With RPBE on r²SCAN geometries, we obtain for the recoil ejection of Hf from the surface of monoclinic HfO2(-111) with oxygen replaced by sulfur at 6.9 per nm², starting from the clean surface (kick along the outward normal to the Hf atom, which has 5 Hf-S bonds to the surface and lies 1.21 Å below the highest atom, 1.31 nm² cell at 0 K) (remark: not checked against measurements) an unrelaxed removal energy of neutral Hf (all atoms fixed) of 15.11 eV. With r²SCAN+rVV10 on r²SCAN geometries, we obtain for the recoil ejection of Si from the surface of Si–H-terminated α-cristobalite SiO2(101) (4.9 Si–H nm⁻²) (kick along the outward normal to the Si atom, which has 4 Si-O bonds to the surface and lies 2.36 Å below the highest atom, 1.63 nm² cell at 0 K) (remark: not checked against measurements) an unrelaxed removal energy of neutral Si (all atoms fixed) of 21.65 eV. Calculations on the recoil ejection of AlF from the surface of pristine Al(111) after an uptake of 1.2 F atoms nm⁻² (kick along the outward normal to the group AlF as a whole, which has 6 Al-Al bonds to the surface and whose Al lies 1.69 Å below the highest atom, 0.83 nm² cell at 0 K) with r²SCAN (remark: this method missed its lab check on differences between elements' cohesive energies) yield an energy to remove a neutral AlF fragment to infinity without any relaxation of 2.30 eV. With r²SCAN, we obtain for the recoil ejection of F from the surface of pristine Cu(111) after an uptake of 9.1 F atoms nm⁻² (kick along the outward normal to the F atom, which has 3 F-Cu bonds to the surface and is outermost, 0.66 nm² cell at 0 K) (remark: this method missed its lab check on differences between elements' cohesive energies) an unrelaxed removal energy of neutral F (all atoms fixed) of 3.77 eV. Calculations on the recoil ejection of O from the surface of clean Ge(100)-p(2×2) buckled-dimer surface after addition of 1.6 O atoms per nm² (kick along the outward normal to the O atom, which has 2 O-Ge bonds to the surface and lies 0.10 Å below the highest atom, 1.28 nm² cell at 0 K) with r²SCAN+rVV10 on r²SCAN geometries (remark: the same calculation in r2SCAN missed its lab check on differences between elements' cohesive energies) yield an unrelaxed removal energy of neutral O (all atoms fixed) of 6.20 eV. Calculations on the recoil ejection of Br from the surface of clean Si(100)-p(2×2) buckled-dimer surface after addition of 1.7 Br atoms per nm² (kick along the outward normal to the Br atom, which has 1 Br-Si bond to the surface and is outermost, 1.18 nm² cell at 0 K) with PBEsol on r²SCAN geometries (remark: the same calculation in r2SCAN missed its lab check on differences between elements' cohesive energies) yield an unrelaxed removal energy of neutral Br (all atoms fixed) of 3.81 eV. With r²SCAN+rVV10 on r²SCAN geometries, we obtain for the recoil ejection of OH from the surface of H-capped Si0.5Ge0.5(100)-(2×1) surface (one H per dimer atom) to which 19.6 O per nm² have been added (kick along the outward normal to the group OH as a whole, which has 1 O-Si bond to the surface and whose O lies 1.43 Å below the highest atom, 1.22 nm² cell at 0 K) (remark: not checked against measurements) an energy to remove a neutral OH fragment to infinity without any relaxation of 5.94 eV. With r²SCAN, we obtain for the recoil ejection of AlF2 from the surface of fluorinated α-Al2O3(0001), with 15.3 bridging F per nm², then modified (O replaced by 2 F: 1.5 per nm²) (kick along the outward normal to the group AlF2 as a whole, which has 3 Al-F bonds to the surface and whose Al lies 1.10 Å below the highest atom, 1.37 nm² cell at 0 K) (remark: not checked against measurements) an energy to remove a neutral AlF2 fragment to infinity without any relaxation of 8.58 eV. Calculations on the recoil ejection of Ti from the surface of TiN(100) with 3 Cl substituted for each N at 2.8 per nm², from the bare surface (kick along the outward normal to the Ti atom, which has 1 Ti-N and 4 Ti-Cl bonds to the surface and lies 0.48 Å below the highest atom, 0.71 nm² cell at 0 K) with PBEsol on r²SCAN geometries (remark: not checked against measurements; the free atom's calculated spin isn't the real one's) yield an unrelaxed removal energy of neutral Ti (all atoms fixed) of 11.09 eV.